{"compound": "ordered In0.5Al0.5Sb", "space_group": "P3m1, trigonal", "system": "-2.25% equibiaxial strain in (0001), other strain components zero", "method": "N12", "strain energy [meV/atom]": 12.37, "direction-averaged in-plane stress σip (positive for tension) [GPa]": -2.900}
{"compound": "Cd3N4W", "space_group": "I-42m, tetragonal", "method": "PET-MAD-S 1.6 (machine-learned potential)", "lowest zone-centre optic mode frequency (negative when imaginary) [1/cm]": 88.93}
{"compound": "Al3RuTi2", "space_group": "P3m1, trigonal", "method": "r2SCAN", "E_form [eV per atom]": -0.2}
{"compound": "BaBr6NiZn", "space_group": "P312, trigonal", "method": "LDA", "volume [Å³/atom]": 28}